First-principles data

compound & space group & system & functional & remark & result \\
\hline
trigonal Mg$_{2}$SeTe & P3m1, no. 156 & biaxial ε$_{∥}$ = -1.5%, (0001) plane & DFT (r2SCAN) & - & volume 29 Å³ per atom \\
half-Heusler TaRuSb & - & - & LDA (VWN) & - & computed smallest direct gap 1.765 eV \\
Sr3SSe2 & P-3m1 & +0.5% uniaxial strain along [1-100] & DFT (PBEsol) & without LO-TO splitting & highest zone-center phonon 230 cm⁻¹ \\
CdHg3Te4 & P-4m2 & - & PBEsol+D3(BJ) & - & formation energy -0.1 eV per atom \\
tetragonal MgZn$_{2}$SSe$_{2}$ & I$\bar{4}$m2, no. 119 & biaxial ε$_{∥}$ = +1%, (100) plane & PET-OMAD-S (machine-learned potential) & - & energy relative to the unstrained cell 1.554 meV/atom; mean in-plane stress, positive in tension 1.097 GPa \\
monoclinic CrW$_{2}$CN$_{2}$ & C2, no. 5 & pressurized to 5 GPa & hybrid DFT (HSE06) & - & computed band gap 0.0 eV \\
SnPbGe2Te6 & P312 & -0.5% biaxial strain in the (0001) plane & hybrid DFT (HSE06) & - & density of states within about 0.2 eV of the Fermi level 0.194 states/eV per atom \\
rhombohedral La$_{3}$Au$_{3}$SbAs$_{2}$H$_{3}$ & R3, no. 146 & - & mTASK & - & hole mass (harmonic mean over directions) 0.184 m_e \\
tetragonal Ti$_{8}$Mo$_{2}$CoNi & I4/mmm, no. 139 & - & DFT (PBEsol) & - & formation energy -0.2 eV per atom \\
tetragonal SrLa$_{2}$InN & P4/mmm, no. 123 & - & BLYP & doubtful: it includes the strain energy of another functional's geometry & formation energy -0.9 eV per atom \\
hexagonal BaNiSe$_{3}$ & P6$_{3}$/mmc, no. 194 & - & TASK & - & computed band gap 0.0 eV \\
VWS2Te2 & P3m1 & - & hybrid DFT (HSE06) & - & computed band gap 0.0 eV \\
V8SiGe3 & P422 & - & hybrid DFT (HSE06) & - & formation energy -0.3 eV per atom \\
trigonal In$_{2}$GaAlAs$_{4}$ & P3m1, no. 156 & at the lattice parameters of In$_{2}$GaAlP$_{4}$ & PET-OMAD-S (machine-learned potential) & without LO-TO splitting & highest zone-center phonon 392 cm⁻¹ \\
cubic Ag$_{3}$VTe$_{4}$ & P$\bar{4}$3m, no. 215 & - & DFT (r2SCAN) & - & density 5.604 g/cm³; mean distance to the nearest neighbour 2.654 Å; lattice constant a 6.401 Å; mean distance from the Ag site to its 4 nearest neighbours 2.723 Å \\
orthorhombic Hf$_{2}$MgN & Cmcm, no. 63 & at the lattice parameters of Hf$_{2}$ZnN & optB86b-vdW & - & density of states within about 0.2 eV of the Fermi level 0.400 states/eV per atom \\
orthorhombic VRh & Cmmm, no. 65 & biaxial ε$_{∥}$ = +4.5%, (100) plane & MS2 & - & density of states within about 0.2 eV of the Fermi level 0.517 states/eV per atom; mean Fermi velocity 3.047 10⁵ m/s \\
NbP2 & C2/m & +3.6% uniaxial strain along [010] & MS0 & - & volume 16 Å³ per atom \\
cubic AlNbO$_{4}$ & F$\bar{4}$3m, no. 216 & - & hybrid DFT (HSE06) & without LO-TO splitting & highest zone-center phonon 1065 cm⁻¹ \\
tetragonal Ca$_{3}$Ag$_{2}$Ge & P4/mmm, no. 123 & - & DFT (r2SCAN) & - & formation energy -0.4 eV per atom \\
chalcopyrite GaAlN$_{2}$ & - & - & DFT (PBEsol) & - & computed band gap 2.8 eV \\
ScTlGeBr6 & P312 & - & PET-MAD-S 1.6 (machine-learned potential) & - & volume 35 Å³ per atom \\
tetragonal LiLa$_{2}$AuO$_{2}$Te$_{2}$ & P$\bar{4}$m2, no. 115 & biaxial ε$_{∥}$ = -0.75%, (001) plane & HISS & - & volume 22 Å³ per atom \\
rhombohedral Pb$_{4}$CdSTe$_{4}$ & R$\bar{3}$m, no. 166 & biaxial ε$_{∥}$ = +0.8%, (0001) plane & DFT-LDA & - & energy relative to the unstrained cell 0.855 meV/atom; mean in-plane stress, positive in tension 0.562 GPa \\